First-principles data

An O atom (bonded to 2 In and 1 Ga; 3.09 Å from the defect) at an O vacancy (charge 0; the missing O was bonded to 2 In and 1 Ga; nearest metals In at 1.4 Å, Ga at 1.7 Å, In at 2.2 Å, Ga at 3.7 Å and Ga at 3.7 Å) in InGaZnO4 (amorphous) was studied in DFT-r2SCAN (remark: such values missed their lab check; a learned potential made the glass), where its quadrupole coupling C_Q of ¹⁷O equals 5.17 MHz and its field-gradient asymmetry η equals 0.38.